{"formula": "Rh3Ru5", "sg": "Pmm2, no. 25", "xc": "r2SCAN", "resistivity–mean free path product along the worst axis [×10⁻¹⁶ Ω m²]": 7.80}